DFT results

| crystal | theory | remark | rate per path of hopping in the second easiest direction (25 °C) [s⁻¹] | rate per path of hopping in the second easiest direction (100 °C) [s⁻¹] | rate per path of hopping in the second easiest direction (250 °C) [s⁻¹] | rate per path of hopping in the second easiest direction (400 °C) [s⁻¹] |
|---|---|---|---|---|---|---|
| single Mn atom adsorbed on clean GaAs(110) | transition-state theory on PBEsol with r2SCAN+rVV10's prefactor | the same calculation in r2SCAN+rVV10 missed its lab check on barriers | 2.7e-08 | 0.00029 | 11 | 4000 |